Simulation summary

Calculations on GeSi$_{5}$VW$_{2}$(110) surface [I4mm] (9.0 Å film) with LDA yield a workfunction of 4.42 eV.